At the B2GP-PLYP-D3(BJ)//ωB97X-D3(BJ) level, the gas-phase dissociation SiCl4(PMe3) → SiCl3(PMe3) + Cl (remark: not checked against measurements) shows a bond dissociation energy D_0 of 4.14 eV.

According to r2SCAN-D4//ωB97X-D3(BJ), the gas-phase dissociation Sc(MeCp) → Sc + MeCp (remark: not checked against measurements) has a bond dissociation energy D_0 of 3.84 eV.

According to CCSD(T)//ωB97X-D3(BJ), the reaction RuF2(NH2)(g) → RuF2(g) + NH2(g) (remark: not checked against measurements; a ground state's spin is unsure) has a bond dissociation energy D_0 of 2.06 eV.

At the ωB97M-V//ωB97X-D3(BJ) level, the gas-phase dissociation Ga(C5Me5)Me → Ga(C5Me5) + CH3 (remark: not checked against measurements) shows a bond dissociation energy D_0 of 0.35 eV.